Simulation summary

With DD-PBE0 on HSE06 geometries, we obtain for the Ca_{Al}–B_{Al} pair in wurtzite AlN (charge +1, spin 1, about C1 symmetry, nucleus: Al with 4 N at 1.86 to 1.91 Å, 4.52 Å from the atom with the most spin) (remark: the isotropic part lacks core polarization) an isotropic component of the aluminum-27 hyperfine interaction of -13.9 MHz and an axial part b of the aluminum-27 hyperfine interaction (A∥ = A_iso + 2b) of 0.50 MHz. Calculations on the Mg_{Al}–C_{O} pair in α-Al2O3 (charge -1, spin 1, about C1 symmetry, nucleus: Al with 5 O at 1.85 to 1.99 Å and 1 C at 2.07 Å, 2.07 Å from the atom with the most spin) with PBEsol on HSE06 geometries (remark: the isotropic part lacks core polarization) yield an isotropic component of the aluminum-27 hyperfine interaction of 39.7 MHz and an axial part b of the aluminum-27 hyperfine interaction (A∥ = A_iso + 2b) of 5.91 MHz.